Crystal, Symmetry, Case, Theory, Surface energy γ [J/m2]
(001) Zr₂SiAsSe₂ surface, "P4̄m2, No. 115", -, DFT (r2SCAN), 0.1
(110) In₂Cu₂TeS₃ surface, "C2, No. 5", -, DFT (r2SCAN), 0.4
Cu3Ag4, I4/mmm, (107) surface, RPBE, 0.7
(110) NbNaO₃ surface, "Pna2₁, No. 33", -, DFT (r2SCAN), 0.9
(111) cubic pyrochlore Sc₂Ge₂O₇ surface, -, -, DFT (r2SCAN), 1.6
(110) CdAg₂SiTeSe₃ surface, "Cm, No. 8", -, r²SCAN+rVV10, 0.5
(121) GaPt₃La₂Si₄ surface, "Ibam, No. 72", -, DFT (r2SCAN), 1.4
ZrTaRu2, P4/mmm, (110) surface, DFT (r2SCAN), 2.1
(11̄0) Y₁₆Mo₁₅O₄₈As surface, "P1̄, No. 2", -, r²SCAN+U, 1.5
(111) CuPd₆Sb surface, "C2/m, No. 12", -, DFT (r2SCAN), 1.4
(110) elpasolite YNaCs₂F₆ surface, "Fm3̄m, No. 225", -, DFT (r2SCAN), 0.4
(011̄1) Ga₂Zn₁₅Ca₂ surface, "R3̄m, No. 166", -, DFT (r2SCAN), 1.0